HSEsol predicts that trigonal titanium tungsten nitride (TiWN) [#157] has a theoretical electronic band gap of 0.00 eV.